Computed values

HZO (HfZrO4) [Pc, #7], antimony-for-hafnium substitution, polar orthorhombic phase, Hf and Zr in alternate (001) planes, charge -2, spin 1/2, about C1 symmetry, nucleus: O with 1 Hf at 2.01 Å and 2 Zr at 2.08 to 2.17 Å, 2.17 Å from the atom with the most spin by HSE (remark: this charge is never the stable one; a lower, rearranged state exists) → a_iso(¹⁷O) -1.18 MHz, ¹⁷O anisotropic HFCC A_aniso (A∥ = A_iso + 2A_aniso) -5.05 MHz, electric quadrupole interaction constant eQV_zz/h of O-17 0.54 MHz, EFG asymmetry parameter η 0.30, integrated spin magnetization in the atom's Voronoi volume 0.068 electrons, PAW-sphere p spin population of the atom 0.012 electrons
rutile TiO2 [P42/mnm], Fe on Ti's site, charge +1, spin 3/2, about C2v symmetry, nucleus: O with 3 Ti at 1.93 to 1.98 Å, 3.49 Å from the atom with the most spin, mean of 2 alike by DD-PBE0 on HSE06 geometries (remark: this charge is never the stable one; the ground state is unsure) → a_iso(¹⁷O) -0.56 MHz, ¹⁷O anisotropic HFCC A_aniso (A∥ = A_iso + 2A_aniso) -0.41 MHz, electric quadrupole interaction constant eQV_zz/h of O-17 1.40 MHz, integrated spin magnetization in the atom's Voronoi volume 0.008 electrons
wurtzite zinc oxide, nitrogen-for-oxygen substitution next to a nitrogen-for-oxygen substitution, charge +1, spin 1/2, about C1 symmetry, nucleus: O with 4 Zn at 1.92 to 1.98 Å, 3.82 Å from the atom with the most spin by DD-PBE0 on HSE06 geometries (remark: this charge is never the stable one) → a_iso(¹⁷O) -15.6 MHz, ¹⁷O anisotropic HFCC A_aniso (A∥ = A_iso + 2A_aniso) -2.69 MHz, integrated spin magnetization in the atom's Voronoi volume 0.017 electrons
α-Al2O3 [R-3c], vacancy of O, charge +1, spin 1/2, about C2 symmetry, nucleus: O with 4 Al at 1.84 to 1.98 Å, 1.84 Å from the atom with the most spin, mean of 2 alike by PBEsol on HSE06 geometries → a_iso(¹⁷O) -10.4 MHz, ¹⁷O anisotropic HFCC A_aniso (A∥ = A_iso + 2A_aniso) -2.54 MHz, electric quadrupole interaction constant eQV_zz/h of O-17 2.09 MHz, integrated spin magnetization in the atom's Voronoi volume 0.019 electrons